First-principles data

With RPA@PBEsol, we obtain for Nb2Co3Al (P4/mmm) (remark: doubtful: it includes the strain energy of another functional's geometry) an E_f of -0.18 eV atom⁻¹.